hydroxylated α-Al2O3(0001), with 15.3 bridging OH per nm², C atom (in a molecule with no bond to the surface; bonded to 2 H and 2 C; one of 2 alike) of intact adsorbed butanal, coverage 0.73 per nm²
functional: PBEsol ΔSCF on r2SCAN+rVV10 geometries
C 1s binding energy (referenced to the vacuum level of the adsorbate-free surface, calibrated to one measured line): 289.91 eV

unpassivated InP(110) surface, etch step ClF3(g) → ClF2 (on 2 In) + F (on 1 P) (ClF3 breaking its Cl-F bond), 1.47 nm² surface cell
functional: r2SCAN+rVV10
zero-point contribution to the reaction energy, referenced to the separated reactants and taken to the product: 0.01 eV

Al3Hf (I4/mmm), unsupported 0.47-nm-thick nanosheet with (112) faces, made, D0₂₂ structure, 2 atomic layers, 300 K, current along [1-10]
functional: r²SCAN
remark: not checked against measurements
ballistic conductance per unit width: 2.24 G₀/nm
specific ballistic conductance G_b/A: 0.369 ×10¹⁵ S/m²
ballistic conductance per unit area relative to bulk: 0.794
bulk-normalized conductivity (CRTA, same τ as bulk): 0.587

Ge(100)-(2×1) with the dangling bond of every dimer atom saturated by one H, Ru atom (in HO3Ru; bonded to 3 O, and to 2 Ge of the surface) of reacted RuO4 (split into GeHO3Ru (with GeH from the slab, on Ge) and O (on Ge)), 0.78 nm⁻² coverage
functional: PBEsol ΔSCF on r2SCAN+rVV10 geometries
remark: not checked against measurements; other products may be lower; less sure, as electrons probably drifted into a level that the hole pulls down; less sure for a transition metal in a compound
Ru 3d5/2 BE shift from Ru with 4 bonded O neighbors in RuO4 vapor: -8.36 eV